First-principles data

monoclinic ZrO2 [P21/c], interstitial C, net spin 1 μB at charge -3 and 0 μB at charge -4, in a metastable form at charge -3 by HISS (remark: one charge is never the lowest (negative U); the same atoms are lower as another defect; such values missed their lab check) => relaxation energy (charge -3, from the geometry of charge -4) 1.39 eV, Huang Rhys factor (charge -3, from the geometry of charge -4) 55, effective phonon energy (charge -3, along the -3/-4 configuration coordinate) 21 meV, relaxation energy (charge -4, from the geometry of charge -3) 1.43 eV, Huang Rhys factor (charge -4, from the geometry of charge -3) 52, effective phonon energy (charge -4, along the -3/-4 configuration coordinate) 24 meV